Computed values

1. AlSbO4 (Pnc2, orthorhombic): DFT-PBE magnetic moment per atom 0.00 μ_B/atom
2. sylvite (KCl): r2SCAN0 magnetic moment per atom 0.00 μ_B/atom
3. Ni2AuIn4Ga (R-3m): DFT-r2SCAN magnetic moment per atom 0.00 μ_B/atom
4. Tl4Cu2Fe4O9 (P-1, triclinic): DFT-r2SCAN magnetic moment per atom 0.00 μ_B/atom
5. KMgFeH7 (Cmme, orthorhombic): DFT-PBE magnetic moment per atom 0.00 μ_B/atom
6. Sn (I4/mmm, tetragonal): DFT-r2SCAN magnetic moment per atom 0.00 μ_B/atom
7. NaZnBi (P63/mmc, hexagonal): DFT-r2SCAN magnetic moment per atom 0.00 μ_B/atom
8. ZnHfTeO6 (R3, rhombohedral): r2SCANh magnetic moment per atom 0.00 μ_B/atom
9. Li5Al3Mo2O10 (Pc): r2SCAN+U (remark: the magnetic order is undecided) magnetic moment per atom 0.00 μ_B/atom
10. Cs2S (Fm-3m): r2SCAN+rVV10 magnetic moment per atom 0.00 μ_B/atom
11. MnTcF6 (P42nm): DFT-r2SCAN magnetic moment per atom 0.00 μ_B/atom
12. CsVP2O7 (P21/c, monoclinic): r2SCAN+U (remark: the magnetic order is undecided) magnetic moment per atom 0.18 μ_B/atom
13. Fe3Co3Ge2 (P-4m2, tetragonal): r2SCAN+rVV10 magnetic moment per atom 1.40 μ_B/atom
14. TmOF (R-3m, rhombohedral): DFT-PBEsol (remark: 4f moments left out) magnetic moment per atom 0.00 μ_B/atom
15. YRu2B2 (Fddd, orthorhombic): DFT-r2SCAN magnetic moment per atom 0.00 μ_B/atom
16. CrP (Pnma): DFT-r2SCAN magnetic moment per atom 0.00 μ_B/atom
17. Ti2V2AlC3 (P3m1, trigonal): DFT-r2SCAN magnetic moment per atom 0.00 μ_B/atom
18. LuMnAl (P4/nmm, tetragonal): DFT-r2SCAN magnetic moment per atom 0.00 μ_B/atom
19. LiSrSbF6 (Pmn21): r2SCAN+rVV10 magnetic moment per atom 0.00 μ_B/atom
20. NaBF4 (I41/a, tetragonal): r2SCAN0 magnetic moment per atom 0.00 μ_B/atom
21. KTl2InF6 (P21/c, monoclinic): DFT-r2SCAN magnetic moment per atom 0.00 μ_B/atom
22. NaFeCrO5 (C2/c, monoclinic): r2SCAN+U magnetic moment per atom 0.00 μ_B/atom
23. RbZn4SbAs2 (P4/nmm, tetragonal): DFT-r2SCAN magnetic moment per atom 0.00 μ_B/atom
24. FeIn3O5(OH)2 (R3m, rhombohedral): r2SCAN+rVV10 magnetic moment per atom 0.00 μ_B/atom